First-principles data

Task: estimate the HSE06 result for Y$_2$ScSi$_6$ (P6/mmm) (remark: doubtful).
Answer: electronic DOS in a window of about ±0.2 eV centered on the Fermi energy 0.491 states/eV per atom